Computed values

ZrTiSiGe in Pm, +0.8% uniaxial strain along [010] by SevenNet-l3i5 (machine-learned potential) => atomic volume 17.2 Å^3/atom
CePbSc2O6 in R32 by SevenNet-0 (machine-learned potential) => atomic volume 13.5 Å^3/atom
LaSc2SbO6 in R32 by HSE06 => calculated smallest direct gap 1.952 eV
MgZnCl4, sheet by HSE06 => calculated smallest direct gap 6.360 eV
NbSe2 (niobium diselenide), two-dimensional (2D) nanosheet, +0.5% in-plane biaxial strain by PBE => mean nearest-neighbour (NN) spacing 2.619 Å, out-of-plane distance between the outermost atoms 3.346 Å, shortest Se–X distance (X in the first shell) 2.619 Å, first-shell Se bond distance (max.) 2.619 Å
Sn3C2Ge in Pm by PET-OMat-S (machine-learned potential) (remark: without LO-TO splitting) => highest phonon wavenumber at q = 0 (without LO–TO splitting) 547 cm-1
Si2As2O in Cmc21, (100) in-plane biaxial strain of -2.25% by PBEsol+D3(BJ) => hole eff. mass (directional harmonic avg.) 0.524 m_0
Zn6SSe5 in P3m1 by PET-MAD-S 1.6 (machine-learned potential) => VRH shear modulus G 29.58 GPa, polycrystalline Young's modulus (Hill) 76.70 GPa, C11 104.5 GPa, C12 45.41 GPa, C13 35.65 GPa, C33 122.8 GPa